Simulation summary

Compound  Case  Functional  Remark  Result
an isolated pair of neutral Fe and Ru atoms  lowest electronic state found, spin-unrestricted  scalar-relativistic Hartree-Fock  unlike r2SCAN's  Nα − Nβ at R = 2 Å 8
Cr + Ru system (two neutral atoms in free space)  spin treatment: unrestricted, state: lowest found  scalar-relativistic MP2  less sure, as one determinant describes the pair poorly; unlike r2SCAN's  Nα − Nβ at R = 1.4 Å 0.00; Nα − Nβ at R = 1.5 Å 0.00; Nα − Nβ at R = 1.6 Å 0.00; Nα − Nβ at R = 1.8 Å 0.00
an isolated pair of neutral H and Pt atoms  lowest electronic state found, spin-unrestricted  scalar-relativistic r²SCAN  -  Nα − Nβ at R = 0.3 Å 1; Nα − Nβ at R = 0.35 Å 1; Nα − Nβ at R = 0.4 Å 1; Nα − Nβ at R = 0.45 Å 1; Nα − Nβ at R = 0.5 Å 1; Nα − Nβ at R = 0.6 Å 1
an isolated pair of neutral Lu and Au atoms  lowest electronic state found, spin-unrestricted  scalar-relativistic Hartree-Fock  unlike r2SCAN's  Nα − Nβ at R = 0.45 Å 0.00; Nα − Nβ at R = 0.6 Å 2; Nα − Nβ at R = 0.7 Å 4; Nα − Nβ at R = 1.6 Å 2
He + Ar system (two neutral atoms in free space)  spin treatment: unrestricted, state: lowest found  scalar-relativistic r²SCAN  -  Nα − Nβ at R = 1 Å 0.00; Nα − Nβ at R = 1.1 Å 0.00; Nα − Nβ at R = 1.2 Å 0.00; Nα − Nβ at R = 1.3 Å 0.00; Nα − Nβ at R = 1.4 Å 0.00; Nα − Nβ at R = 1.5 Å 0.00
an isolated pair of neutral Ca and Zn atoms  lowest electronic state found, spin-unrestricted  scalar-relativistic CCSD(T)  less sure, as one determinant describes the pair poorly; unlike r2SCAN's  Nα − Nβ at R = 0.3 Å 0.00
an isolated pair of neutral Se and In atoms  lowest electronic state found, spin-unrestricted  scalar-relativistic r²SCAN  -  Nα − Nβ at R = 0.3 Å 1; Nα − Nβ at R = 0.35 Å 1; Nα − Nβ at R = 0.45 Å 3; Nα − Nβ at R = 0.5 Å 1; Nα − Nβ at R = 0.6 Å 3; Nα − Nβ at R = 0.7 Å 1
Ga + Rh system (two neutral atoms in free space)  spin treatment: unrestricted, state: lowest found  scalar-relativistic r²SCAN  -  Nα − Nβ at R = 0.35 Å 2; Nα − Nβ at R = 0.4 Å 2; Nα − Nβ at R = 0.45 Å 2; Nα − Nβ at R = 0.5 Å 0.00; Nα − Nβ at R = 0.6 Å 0.00; Nα − Nβ at R = 0.7 Å 0.00
Ca + Sc system (two neutral atoms in free space)  spin treatment: unrestricted, state: lowest found  scalar-relativistic ωB97M-V  unlike r2SCAN's  Nα − Nβ at R = 0.3 Å 1; Nα − Nβ at R = 1.8 Å 1; Nα − Nβ at R = 2 Å 1; Nα − Nβ at R = 2.6 Å 3; Nα − Nβ at R = 2.8 Å 3
Sc + As system (two neutral atoms in free space)  spin treatment: unrestricted, state: lowest found  scalar-relativistic CCSD(T)  less sure, as one determinant describes the pair poorly; unlike r2SCAN's  Nα − Nβ at R = 1.3 Å 0.00
Na + Cd system (two neutral atoms in free space)  spin treatment: unrestricted, state: lowest found  scalar-relativistic r²SCAN  -  Nα − Nβ at R = 0.5 Å 1; Nα − Nβ at R = 0.6 Å 1; Nα − Nβ at R = 0.7 Å 1; Nα − Nβ at R = 0.8 Å 3; Nα − Nβ at R = 0.9 Å 3; Nα − Nβ at R = 1 Å 3
Al + Cs system (two neutral atoms in free space)  spin treatment: unrestricted, state: lowest found  scalar-relativistic r²SCAN  -  Nα − Nβ at R = 2 Å 2; Nα − Nβ at R = 2.2 Å 2; Nα − Nβ at R = 2.4 Å 2; Nα − Nβ at R = 2.6 Å 2; Nα − Nβ at R = 2.8 Å 2
Cl + Ba system (two neutral atoms in free space)  spin treatment: unrestricted, state: lowest found  scalar-relativistic r²SCAN  spin-contaminated, so the true ground state's may differ  Nα − Nβ at R = 0.25 Å 1; Nα − Nβ at R = 0.3 Å 3
Ti + Cs system (two neutral atoms in free space)  spin treatment: unrestricted, state: lowest found  scalar-relativistic r²SCAN  spin-contaminated, so the true ground state's may differ  Nα − Nβ at R = 0.4 Å 1
Ne + Os system (two neutral atoms in free space)  spin treatment: unrestricted, state: lowest found  scalar-relativistic r²SCAN  -  Nα − Nβ at R = 0.6 Å 2; Nα − Nβ at R = 0.7 Å 2; Nα − Nβ at R = 0.8 Å 2; Nα − Nβ at R = 0.9 Å 2; Nα − Nβ at R = 1 Å 2; Nα − Nβ at R = 1.1 Å 2
Sb + Re system (two neutral atoms in free space)  spin treatment: unrestricted, state: lowest found  scalar-relativistic LDA  unlike r2SCAN's  Nα − Nβ at R = 0.45 Å 2; Nα − Nβ at R = 1.8 Å 2; Nα − Nβ at R = 2.4 Å 2
Rb + In system (two neutral atoms in free space)  spin treatment: unrestricted, state: lowest found  scalar-relativistic Hartree-Fock  unlike r2SCAN's  Nα − Nβ at R = 0.5 Å 2
Kr + Cd system (two neutral atoms in free space)  spin treatment: unrestricted, state: lowest found  scalar-relativistic r²SCAN  -  Nα − Nβ at R = 3.5 Å 0.00
Al + Rb system (two neutral atoms in free space)  spin treatment: unrestricted, state: lowest found  scalar-relativistic LDA  unlike r2SCAN's  Nα − Nβ at R = 0.25 Å 0.00; Nα − Nβ at R = 0.4 Å 0.00; Nα − Nβ at R = 0.6 Å 2; Nα − Nβ at R = 0.7 Å 2; Nα − Nβ at R = 0.8 Å 2
Zn + Cd system (two neutral atoms in free space)  spin treatment: unrestricted, state: lowest found  scalar-relativistic ωB97M-V  unlike r2SCAN's  Nα − Nβ at R = 1.4 Å 0.00
Ca + Ti system (two neutral atoms in free space)  spin treatment: unrestricted, state: lowest found  scalar-relativistic r²SCAN  -  Nα − Nβ at R = 1.2 Å 4; Nα − Nβ at R = 1.3 Å 4; Nα − Nβ at R = 1.4 Å 4; Nα − Nβ at R = 1.5 Å 4; Nα − Nβ at R = 1.6 Å 4; Nα − Nβ at R = 1.8 Å 4
an isolated pair of neutral Be and Ni atoms  lowest electronic state found, spin-unrestricted  scalar-relativistic Hartree-Fock  unlike r2SCAN's  Nα − Nβ at R = 0.7 Å 2; Nα − Nβ at R = 1.2 Å 2; Nα − Nβ at R = 1.3 Å 2; Nα − Nβ at R = 1.4 Å 2; Nα − Nβ at R = 1.5 Å 2; Nα − Nβ at R = 1.6 Å 2
an isolated pair of neutral Mn and Tl atoms  lowest electronic state found, spin-unrestricted  scalar-relativistic Hartree-Fock  unlike r2SCAN's  Nα − Nβ at R = 1.8 Å 8; Nα − Nβ at R = 2 Å 8; Nα − Nβ at R = 2.2 Å 8
Sc + Rb system (two neutral atoms in free space)  spin treatment: unrestricted, state: lowest found  scalar-relativistic ωB97M-V  unlike r2SCAN's  Nα − Nβ at R = 0.9 Å 2; Nα − Nβ at R = 1.1 Å 4; Nα − Nβ at R = 1.2 Å 2
an isolated pair of neutral Cu and W atoms  lowest electronic state found, spin-unrestricted  scalar-relativistic LDA  unlike r2SCAN's  Nα − Nβ at R = 1.1 Å 3
Ni + La system (two neutral atoms in free space)  spin treatment: unrestricted, state: lowest found  scalar-relativistic r²SCAN  -  Nα − Nβ at R = 0.3 Å 1; Nα − Nβ at R = 0.35 Å 1; Nα − Nβ at R = 0.4 Å 1; Nα − Nβ at R = 0.45 Å 3; Nα − Nβ at R = 0.5 Å 5; Nα − Nβ at R = 0.6 Å 3
Be + Sn system (two neutral atoms in free space)  spin treatment: unrestricted, state: lowest found  scalar-relativistic Hartree-Fock  unlike r2SCAN's  Nα − Nβ at R = 0.25 Å 2
La + Ir system (two neutral atoms in free space)  spin treatment: unrestricted, state: lowest found  scalar-relativistic r²SCAN  -  Nα − Nβ at R = 0.4 Å 2; Nα − Nβ at R = 0.45 Å 4; Nα − Nβ at R = 0.5 Å 2; Nα − Nβ at R = 0.6 Å 4; Nα − Nβ at R = 0.7 Å 4; Nα − Nβ at R = 0.8 Å 4
isolated system of two neutral tantalum atoms  spin treatment: unrestricted, state: lowest found  scalar-relativistic LDA  unlike r2SCAN's  Nα − Nβ at R = 1.8 Å 2; Nα − Nβ at R = 2 Å 2
an isolated pair of neutral F and Nb atoms  lowest electronic state found, spin-unrestricted  scalar-relativistic r²SCAN  spin-contaminated, so the true ground state's may differ  Nα − Nβ at R = 1.1 Å 0.00; Nα − Nβ at R = 1.2 Å 0.00
Mo + Ba system (two neutral atoms in free space)  spin treatment: unrestricted, state: lowest found  scalar-relativistic r²SCAN  -  Nα − Nβ at R = 0.8 Å 0.00; Nα − Nβ at R = 0.9 Å 0.00; Nα − Nβ at R = 1 Å 0.00; Nα − Nβ at R = 1.1 Å 0.00; Nα − Nβ at R = 1.2 Å 2; Nα − Nβ at R = 1.3 Å 2
Na + Ge system (two neutral atoms in free space)  spin treatment: unrestricted, state: lowest found  scalar-relativistic r²SCAN  -  Nα − Nβ at R = 0.45 Å 1; Nα − Nβ at R = 0.5 Å 1; Nα − Nβ at R = 0.6 Å 1; Nα − Nβ at R = 0.7 Å 1; Nα − Nβ at R = 0.8 Å 1; Nα − Nβ at R = 0.9 Å 1